Simulation summary

## am-SiO2 with a surface OH concentration of 4.1 per nm², surface Si atom (bonded to 3 O, and to C of the adsorbate; 3.5 Å below the adsorbate-free surface's top heavy atom) beside reacted AlEt3 (split into C4H10Al (on O) and C2H5 (on Si)), surface concentration Γ = 0.69 nm⁻²
HSE06 ΔSCF on r²SCAN+rVV10 geometries results
remark: its lab check passed, but had no case like this; one small patch, and a learned potential made the glass; the surface is metastable, as it has a lower form; other products may be lower
Si 2p3/2 BE (vs. E_vac of the adsorbate-free surface, one-point calibration to experiment): 108.04 eV
EB(Si 2p3/2) − EB(substrate Si 2p3/2): -0.87 eV

## wurtzite AlN doped with B (25% of all cation sites), with the dopants filling adjacent c-planes in sequence, supercell of Al36B12N48, σij = 0 for all components
r²SCAN+rVV10 results
remark: not checked against measurements
a: 3.091 Å
c-axis lattice parameter: 4.723 Å

## reaction in which peracetic acid oxidizes the Ge–Si bond of the SiGe model cluster GeH(GeH3)(SiH3)–SiH3 in water, oxidation by a one-step mechanism, 1 mol dm⁻³ etchant, 3 explicit water molecules added
LC-ωPBE-D3(BJ)/SMD//B3LYP-D4 results
remark: this method missed its lab check
ΔG of the reactant complex vs. separated reactants (25 °C): 18.2 kJ mol⁻¹
Gibbs energy of the transition state relative to the separated reactants (Ge-O forms, Si-O forms, Ge-Si breaks, O-O breaks and H transfer, 25 °C): 128.1 kJ/mol
Gibbs free energy change from the separated reactants to the product complex at 25 °C: -393.6 kJ mol⁻¹

## VSi2 (space group No. 180), phosphorus substitutional on silicon
r²SCAN + defect scattering theory results
remark: not checked against measurements; only the initial slope, as a whole at.% may add far less
average residual resistivity per at.% over crystal directions, dilute limit: 6.81 μΩ cm per at.%
a-axis residual resistivity per atomic percent in the dilute limit: 8.30 μΩ cm per at.%
specific residual resistivity along the c axis (dilute limit): 3.84 μΩ cm per at.%

## polar orthorhombic (Pca21) ZrO2 with Ca on 3.12% of the cation sites and compensating vacancies on 1.56% of the O sites, stress-free, one quasi-random Zr31CaO63 cell, uniform polarization reversal with oxygen crossing the cation planes, through Pbcm
DFT-r2SCAN results
remark: the same calculation in r2SCAN+rVV10 missed its lab check; real films switch at far lower fields
ideal coercive field from the steepest point of the switching energy profile, forward: 15.5 MV/cm
intrinsic coercive field from the maximum slope of the switching path, backward: 15.4 MV/cm

## anatase TiO2 (112) (bulk I41/amd, free-standing slab, 6 cation layers), HF adsorbed on both faces, 1 per 29 Å² on each
r²SCAN+rVV10 results
remark: not checked against measurements; sensitive to the arrangement of H; the k-mesh can miss a band edge
electron affinity from the bulk CBM, averaged over both surfaces: 5.75 eV

## Ge, substitutional gold atom, total magnetic moment 0 μB for q = +1 and 1 μB for q = 0
DFT-HSE06 results
remark: the spin is unsure
generalized coordinate change ΔQ, charge states +1/0: 2.39 amu^½ Å
maximum displacement of any atom between the q = +1 and q = 0 geometries: 0.09 Å

## surface reaction CNH_ads → NH_ads + C_ads over Ru(0001)
rev-vdW-DF2 results
transition-state C–N bond length for the bond being broken: 1.86 Å
rigid-slab imaginary frequency at the first-order saddle point, given as a positive number: 357 cm-1
transition-state net Bader charge of the adsorbate: -0.99 e
ΔZPE‡ (forward): -0.05 eV

## β-Ga2O3 (C2/m) with substitutional Ta_Ga at a concentration of 1.6×10²¹ cm⁻³ (4.17% of Ga sites), charge-neutral periodic doping, site bonded to 6 oxygen atoms, cell fixed to the undoped r2SCAN lattice, no spin-orbit interaction
LAK on r²SCAN geometries results
remark: the same calculation in HSE06 missed its lab check
calculated ΔEg (undoped host, same electron density, jellium background): -0.009 eV
optical bandgap increase of the undoped host with as many excess electrons in a homogeneous neutralizing background: 1.345 eV
optical effective mass m*_opt of the dopant-free host with as many extra electrons and a uniform neutralizing background: 0.482 m_0
bare plasma energy of the jellium-doped host at the same electron density: 2.13 eV

## gas-phase dissociative ionization e⁻ + Ru(EtCp)Et(CO)2 → RuEt(CO)2 + EtCp⁺ + 2 e⁻
PBE0-D3(BJ)//ωB97X-D3(BJ) results
remark: not checked against measurements; a ground state's spin is unsure
thermochemical threshold at 0 K: 11.44 eV

## clean (-111) face of HfO2 in the monoclinic phase, Si atom (in C3H9Si; bonded to 3 C, and to O of the surface) of reacted SiMe3(NHSiMe3) (split into C3H9Si (on O) and C3H10NSi (on Hf)), surface concentration Γ = 0.76 nm⁻²
PBEsol ΔSCF on r²SCAN+rVV10 geometries results
remark: its lab check passed, but had no case like this; other products may be lower
Si 2p3/2 BE (vs. E_vac of the adsorbate-free surface, one-point calibration to experiment): 106.10 eV

## ferroelectric Pca2_1 Hf0.5Zr0.5O2(001) film sandwiched between Mo(110) electrodes under short-circuit conditions, monodomain layer 8 cation planes thick, ordered cation sublattice, abrupt junctions, bcc Mo strained to be commensurate with the layer, P measured from cubic fluorite, O-rich upper interface (1/6 extra per outermost cation), polarized away from it
PBEsol on r²SCAN+rVV10 geometries results
remark: not checked against measurements
top-interface n-type SBH change from its stoichiometric value: -0.16 eV

## Si2N2O (amorphous), reaction Si-N + HF → Si-F + H-N of one molecule with one Si-N bond, one scissile bond (1.76 Å) chosen for a low-lying product state, attacked Si centre bound to 2 O and 2 N, leaving-group N bound to 3 Si at 116° and 130° to the scissile bond
r²SCAN+rVV10 results
remark: a learned potential made the glass; the molecule splits at another bond first; the attacked bond doesn't fully break
calculated zone-centre energy gap of the cell at the product geometry: 3.88 eV

## inward diffusion of H at the Ir(100) surface, 1.7 H atoms/nm², from its most stable site on the surface to that up to 2.15 Å deep, no tunneling
RPBE + harmonic transition-state theory on rescaled rev-vdW-DF2 geometries and vibrations results
remark: the real surface reconstructs, unlike this one; not fully relaxed
log₁₀ rate constant (s⁻¹) at 200 °C: -7.8
log₁₀ rate constant (s⁻¹) at 300 °C: -4.2
log₁₀ rate constant (s⁻¹) at 400 °C: -1.6

## Ti in place of one Al atom 4.0 Å below the Al-terminated Al3Ta(110) surface
BEEF-vdW on rescaled rev-vdW-DF2 geometries results
remark: the same calculation in rev-vdW-DF2 missed its lab check on pure metals
substitutional formation energy E_form (Ti supplied by solid titanium, Al removed to solid aluminum): 0.29 eV

## amorphous In-Ga oxide (In:Ga = 3:1), O atom (bonded to 4 In at 2.09 to 2.39 Å), defect-free, quenched sample 1
DFT-r2SCAN results
remark: such values missed their lab check; a learned potential made the glass
oxygen-17 quadrupolar coupling C_Q: 3.03 MHz
quadrupole asymmetry parameter η: 0.48